1. nitrided SiO$_{2}$/4H-SiC(11$\bar{2}$0), N atom (bonded to 3 Si at 1.75 to 1.77 Å; 5.9 Å from the defect's centre; 0.9 Å into the 4H-SiC from the interface) at interstitial H (charge -1; 3.5 Å into the amorphous SiO2 from the interface) in a stack: HSE06 ΔSCF (remark: atoms' shifts narrowly missed their lab check; one small model of the interface) N 1s BE (vs. 4H-SiC VBM, calibrated to one measured line) 395.80 eV
2. cyclo[C(CH3)CH2CH2CH2CH] adsorbed on Ir(100): rev-vdW-DF2 d$_{min}$(C–Ir), adsorbate C to surface Ir 2.13 Å, longest C-C bond length in the adsorbate 1.54 Å, length of the longest C-H bond within the adsorbed species 1.15 Å
3. zincite (zinc oxide), nitrogen–sulfur complex ($\mathrm{N_{O}}$–$\mathrm{S_{O}}$), charge +2, spin 1/2, about C1 symmetry, nucleus: S with 1 N at 1.67 Å and 3 Zn at 2.33 to 2.38 Å, part of the defect, 1.67 Å from the atom with the most spin: PBEsol on HSE06 geometries (remark: the isotropic part lacks core polarization) A$_{iso}$(³³S) 7.11 MHz, ³³S axial hyperfine coupling constant b (where A∥ = a + 2b) 32.2 MHz
4. sphalerite-structure AlN:(Ga,La) with 16.7 at.% Ga and 16.7 at.% La relative to all cations, relaxed lattice parameters and positions (zero stress), one Al$_{32}$Ga$_{8}$La$_{8}$N$_{48}$ SQS, no configurational averaging: LDA (remark: not checked against measurements) lattice parameter a 4.540 Å
5. second TS in the aqueous Si-O bond-breaking reaction between HF and the Si(OH)$_{2}$F-OSi(OH)$_{3}$ cluster model of SiO$_{2}$, 2 further explicit waters, etchant at 1 mol/L, associative path; at this point: H transfer: ωB97M-V/SMD//B3LYP-D4 Wiberg bond index (WBI) for the Si-O bond to the departing group 0.44, q$_{IAO}$(central Si) 1.97 e, leaving-oxygen IAO charge -0.93 e
6. B-Ta2O5 in C2/c, Pb on Ta's site: DD-RSH-CAM (remark: this charge state isn't settled) distance between Pb and its nearest neighbor O in the +1 charge state 2.07 Å, distance of the Pb atom from the lattice site, charge +1 0.13 Å
7. a parallel bilayer of H-WTe2 on PtS2 in AbC CaC stacking, sites lettered from the bottom, anions in capitals, strained to a common lattice: optB86b-vdW (remark: not checked against measurements; sensitive to the choice of valence shells) energy relative to AbC AbA stacking 81.79 meV per unit cell, perpendicular distance between facing atomic planes of neighbouring layers 3.845 Å
8. cubic indium phosphide (InP) in F$\bar{4}$3m, As substituting for In at the P core of a 30° Shockley partial, Burgers vector 1/6⟨112⟩, line along ⟨110⟩, glide plane (111), core structure: glide set, with its core atoms paired along the line, one defect per 16.7 Å of line: dielectric-dependent r2SCAN hybrid on r2SCAN geometries (remark: the same calculation in r2SCAN missed its lab check in Si) dislocation binding energy with the Fermi level at the middle of the band gap, positive if attractive, defect charge +1 in the bulk and 0 at the dislocation core 0.75 eV
9. clean Ga-adatom GaN(000$\bar{1}$)-(2×2) surface, reaction NH2N(CH3)2(g) → NH2* + N(CH3)2* (dissociative adsorption; NH2 goes to the N rest atom and N(CH3)2 to the Ga adatom) at an adatom and the nearest rest atom (bare Ga and bare N), 1.05 nm² slab cell: transition-state theory on HSE06-D3(BJ)//r2SCAN+rVV10 (remark: r2SCAN+rVV10 missed its lab check on barriers) log10 r (r in s⁻¹ per free site), from the gas phase at 1 Torr and 700 °C 2.1, log10 r (r in s⁻¹ per free site), from the gas phase at 1 Torr and 900 °C 2.0, log10 r (r in s⁻¹ per free site), from the gas phase at 1 Torr and 1100 °C 1.9, log10 of the rate constant in s⁻¹ from the adsorbed state at 700 °C 3.7, log10 of the rate constant in s⁻¹ from the adsorbed state at 900 °C 5.2, log10 of the rate constant in s⁻¹ from the adsorbed state at 1100 °C 6.3
10. monoclinic zirconium dioxide, silicon–oxygen complex ($\mathrm{Si_{Zr}}$–$\mathrm{O_{i}}$), charge -1, spin 1/2, about C1 symmetry, nucleus: O with 1 O at 1.99 Å and 3 Zr at 2.16 to 2.17 Å, 1.99 Å from the atom with the most spin: r2SCAN on HSE06 geometries (remark: this charge is never the stable one; in a test radical the isotropic part was over 25% off the all-electron value) a$_{iso}$(¹⁷O) -84.2 MHz, uniaxial hyperfine constant b of the oxygen-17 nucleus (A∥ = a + 2b) -73.3 MHz
11. α-cristobalite SiO2(101) with 4.9 F per nm², surface Si atom (bonded to 3 O and F, and to N of the adsorbate; 1.5 Å below the adsorbate-free surface's top heavy atom) beside intact adsorbed Zr(NMe2)4, coverage 0.61 per nm²: r2SCAN on r2SCAN+rVV10 geometries (remark: at best metastable, as a reacted form is lower) Bader atomic charge q(Si) in the electronic ground state 3.21 e, Bader charge of Si with the core hole (hole charge included) 3.31 e
12. amorphous In-Ga-Zn oxide (In:Ga:Zn = 3:2:1), O atom (bonded to 4 In; 3.95 Å from the defect) at interstitial H (charge -1; as H on metal; nearest metals In at 1.9 Å, In at 1.9 Å, Zn at 2.3 Å, In at 2.7 Å and Ga at 3.3 Å): LAK on r2SCAN geometries (remark: such values missed their lab check; a learned potential made the glass; usually not the lowest form at this charge) ¹⁷O quadrupole coupling constant (C_Q) 1.11 MHz